DFT results

AgCuBiO4 (silver copper bismuth oxide) (space group Imma, no. 74), neutral Bi_Cu center, 28-atom simulation cell, with respect to the elemental phases by DFT-HSE06 (remark: doubtful: it includes the strain energy of another functional's geometry) => E_form 0.21 eV
Ca2Rh3Pt intermetallic (space group R-3m, no. 166) by MS0 => electronic density of states near the Fermi level (within about 0.4 eV) 0.734 states/eV per atom
LiMnCl3 (lithium manganese chloride) (space group R-3, no. 148) by DFT (LDA) (remark: doubtful) => hole eff. mass (directional harmonic avg.) 2.136 m_e
Ta2Nb3V2N7 (tantalum niobium vanadium nitride) (space group P3m1, no. 156), Cl_N center (site 4 of 7), doped with 14.3% chlorine by DFT-PBEsol (remark: doubtful) => net spin magnetic moment per cell 0.164 μ_B, largest local spin magnetic moment μ_spin 0.108 μ_B
cubic Laves phase Cr2Nb, Pt_Nb center, 1/8 substitution by SG4 => energy of substitution -0.32 eV
IrSnSe4 (space group C2/m), S substituting for Se (next to 1 Ir and 2 Sn), 1 in 24 by r²SCAN+D3(BJ) => electronic density of states near the Fermi level (within about 0.4 eV) 0.577 states/eV per atom
U2SO3Cl4 (space group R3m) by MS2 (remark: doubtful) => me* 6.59 m_e
Nb14WFe intermetallic (space group P4/mmm, no. 123), neutral Fe_Nb center (site 2 of 5), 32-atom simulation cell, with respect to the elemental phases by r²SCAN-L (remark: doubtful: it includes the strain energy of another functional's geometry) => E_form 0.04 eV
Au5Ag (space group P4/mmm), Mg substituting for Ag, 1 in 4 by DFT-PBEsol => energy of substitution -1.29 eV
In4GaAs5 (space group I-4m2), neutral Ga-on-In antisite (site 1 of 2), 30-atom cell, from the pure elements by DFT-HSE06 (remark: doubtful: it includes the strain energy of another functional's geometry) => E_form -0.13 eV
Ni3In (space group P63/mmc), Ag substituting for Ni, 5.56% Ag by DFT (LDA) (remark: doubtful) => net spin magnetic moment per cell 0.021 μ_B
MgRuCo2C (magnesium ruthenium cobalt carbide) (space group P4/mmm, no. 123), neutral Mg_Co center, 30-atom simulation cell, with respect to the elemental phases by DFT-r2SCAN (remark: doubtful: it includes the strain energy of another functional's geometry) => E_form 0.46 eV